We ran r2SCAN molecular dynamics on the recoil ejection of F from the surface of clean Si(100)-p(2×2) (buckled dimers) + 1.7 HF/nm² (topmost F, bonded to 1 surface Si atom, initial velocity along the outward normal, 1.18 nm² supercell, T = 0 K) (remark: this method missed its lab check on differences between elements' cohesive energies) and found that its threshold recoil energy is 6.71 eV and its recoil threshold energy normalised by the frozen-atom removal energy is 1.16.